Simulation summary

## cubic Si (Fd-3m, cubic), recoil event initiated on the silicon sublattice, E$_{PKA}$ = 24.8 eV, one run, T = 0 K, 144 atoms, CN = 4 (Si), initial velocity along [-1 0.03 0.54], 40° off the PKA→bonded neighbor vector, impact parameter b = 1.1 Å to Si 3.7 Å ahead
r2SCAN molecular dynamics results
elapsed time t at peak PE: 96.3 fs
displacement of the primary knock-on atom from its lattice site at maximum potential energy: 2.98 Å
shortest Si-Si interatomic distance in the supercell during the trajectory: 1.67 Å

## AlN (P63mc), recoiling N atom, wurtzite structure, bonded to 4 Al, 192-atom cell at 0 K, kicked about 3° off [11-20], 38° from pointing at a bonded neighbour, on a line that passes 0.2 Å from the N atom 3.1 Å ahead, one trajectory after a recoil of 20.6 eV
r2SCAN molecular dynamics results
elapsed time t at peak PE: 61.1 fs
displacement of the primary knock-on atom from its lattice site at maximum potential energy: 3.69 Å
shortest Al-Al interatomic distance in the supercell during the trajectory: 2.52 Å
Al–N distance of closest approach in the simulation cell: 1.39 Å
shortest N-N interatomic distance in the supercell during the trajectory: 1.28 Å

## SiC (F-43m), recoiling C atom, bonded to 4 Si, 184-atom cell at 0 K, kicked along [-0.08 -1 -0.75], 33° from pointing at a bonded neighbour, on a line that passes 0.5 Å from the C atom 3.0 Å ahead, one trajectory after a recoil of 29.7 eV
r2SCAN molecular dynamics results
elapsed time t at peak PE: 40.9 fs
displacement of the primary knock-on atom from its lattice site at maximum potential energy: 3.69 Å
shortest C-C interatomic distance in the supercell during the trajectory: 1.20 Å
C–Si distance of closest approach in the simulation cell: 1.29 Å
shortest Si-Si interatomic distance in the supercell during the trajectory: 2.18 Å

## cubic GaAs (F-43m, cubic), recoil event initiated on the arsenic sublattice, E$_{PKA}$ = 14.3 eV, one run, T = 0 K, 144 atoms, CN = 4 (Ga), initial velocity along [1 0.08 0.09], 55° off the PKA→bonded neighbor vector, impact parameter b = 1.5 Å to Ga 4.5 Å ahead
r2SCAN molecular dynamics results
elapsed time t at peak PE: 166.3 fs
displacement of the primary knock-on atom from its lattice site at maximum potential energy: 3.75 Å
shortest As-As interatomic distance in the supercell during the trajectory: 2.14 Å
As–Ga distance of closest approach in the simulation cell: 2.05 Å
shortest Ga-Ga interatomic distance in the supercell during the trajectory: 2.23 Å

## Si2N2O, recoiling O atom, sinoite structure, axes c < b < a, bonded to 2 Si, 200-atom cell at 0 K, kicked about 3° off [0-10], 100° from pointing at a bonded neighbour, one trajectory after a recoil of 13.1 eV
r2SCAN molecular dynamics results
elapsed time t at peak PE: 35.7 fs
displacement of the primary knock-on atom from its lattice site at maximum potential energy: 2.56 Å
shortest N-N interatomic distance in the supercell during the trajectory: 2.55 Å
N–O distance of closest approach in the simulation cell: 1.18 Å
N–Si distance of closest approach in the simulation cell: 1.66 Å
shortest O-O interatomic distance in the supercell during the trajectory: 2.26 Å

## Si3N4, recoiling Si atom, β-Si3N4 structure, bonded to 4 N, 182-atom cell at 0 K, kicked about 3° off [11-20], 25° from pointing at a bonded neighbour, on a line that passes 0.7 Å from the N atom 1.6 Å ahead, one trajectory after a recoil of 39.1 eV
r2SCAN molecular dynamics results
elapsed time t at peak PE: 50.8 fs
displacement of the primary knock-on atom from its lattice site at maximum potential energy: 2.52 Å
shortest N-N interatomic distance in the supercell during the trajectory: 1.30 Å
N–Si distance of closest approach in the simulation cell: 1.22 Å
shortest Si-Si interatomic distance in the supercell during the trajectory: 1.94 Å

## MgO (Fm-3m), recoiling O atom, bonded to 6 Mg, 184-atom cell at 0 K, kicked about 3° off [111], 53° from pointing at a bonded neighbour, on a line that passes 0.2 Å from the Mg atom 3.6 Å ahead, one trajectory after a recoil of 67.5 eV
r2SCAN molecular dynamics results
elapsed time t at peak PE: 52.7 fs
displacement of the primary knock-on atom from its lattice site at maximum potential energy: 2.70 Å
shortest Mg-Mg interatomic distance in the supercell during the trajectory: 1.65 Å
Mg–O distance of closest approach in the simulation cell: 1.02 Å
shortest O-O interatomic distance in the supercell during the trajectory: 1.20 Å

## Al$_2$O$_3$, recoil event initiated on the oxygen sublattice, α-Al2O3 structure type, 4 coordinating Al atoms, supercell of 190 atoms at 0 K, launched along [1 -0.64 -0.36 -0.5] with 32.6 eV of kinetic energy, 54° from the vector to a coordinating atom, O atom 2.6 Å ahead lying 0.7 Å off the recoil line, individual trajectory
r2SCAN molecular dynamics results
elapsed time t at peak PE: 60.0 fs
displacement of the primary knock-on atom from its lattice site at maximum potential energy: 3.55 Å
shortest Al-Al interatomic distance in the supercell during the trajectory: 2.47 Å
Al–O distance of closest approach in the simulation cell: 1.53 Å
shortest O-O interatomic distance in the supercell during the trajectory: 1.24 Å

## cubic Ge (Fd-3m, cubic), recoil event initiated on the germanium sublattice, one simulation of a primary knock-on atom with 4 bonds to germanium, 0 K cell of 144 atoms, launched with 9.95 eV roughly 3° off [-1-1-1] and 69° from head-on toward a bonded neighbor, launch line passing 2.1 Å from the germanium atom 4.2 Å ahead
r2SCAN molecular dynamics results
elapsed time t at peak PE: 164.5 fs
displacement of the primary knock-on atom from its lattice site at maximum potential energy: 4.00 Å
shortest Ge-Ge interatomic distance in the supercell during the trajectory: 2.31 Å

## cubic SiGe (F-43m, cubic), recoil event initiated on the silicon sublattice, one simulation of a primary knock-on atom with 4 bonds to germanium, 0 K cell of 144 atoms, launched with 15.7 eV roughly 3° off [111] and 3° from head-on toward a bonded neighbor, launch line passing 0.1 Å from the germanium atom 2.4 Å ahead
r2SCAN molecular dynamics results
elapsed time t at peak PE: 113.8 fs
displacement of the primary knock-on atom from its lattice site at maximum potential energy: 2.45 Å
shortest Ge-Ge interatomic distance in the supercell during the trajectory: 2.43 Å
Ge–Si distance of closest approach in the simulation cell: 1.56 Å
shortest Si-Si interatomic distance in the supercell during the trajectory: 2.06 Å

## HfO$_2$, recoil event initiated on the oxygen sublattice, monoclinic baddeleyite structure, axes a < b < c, β = 99°, bonded to 3 Hf, 192-atom cell at 0 K, kicked along [-1 -0.35 0.36], 68° from pointing at a bonded neighbour, on a line that passes 0.8 Å from the Hf atom 3.5 Å ahead, one trajectory after a recoil of 35.7 eV
r2SCAN molecular dynamics results
elapsed time t at peak PE: 25.6 fs
displacement of the primary knock-on atom from its lattice site at maximum potential energy: 3.11 Å
shortest Hf-Hf interatomic distance in the supercell during the trajectory: 2.88 Å
Hf–O distance of closest approach in the simulation cell: 1.40 Å
shortest O-O interatomic distance in the supercell during the trajectory: 1.23 Å

## cubic C (Fd-3m, cubic), recoil event initiated on the carbon sublattice, E$_{PKA}$ = 27.1 eV, one run, T = 0 K, 184 atoms, CN = 4 (C), initial velocity along [-0.04 -0.73 1], 35° off the PKA→bonded neighbor vector, impact parameter b = 0.4 Å to C 2.5 Å ahead
r2SCAN molecular dynamics results
elapsed time t at peak PE: 17.6 fs
displacement of the primary knock-on atom from its lattice site at maximum potential energy: 1.67 Å
shortest C-C interatomic distance in the supercell during the trajectory: 1.10 Å